Simulation summary

intermetallic Ba₂SrCu₃In₉ [Fmm2, #42], in the unit cell of Ba₂SrAu₃In₉
functional: r2SCAN+D3(BJ)
electronic density of states near the Fermi level (within about 0.4 eV): 0.430 states/eV per atom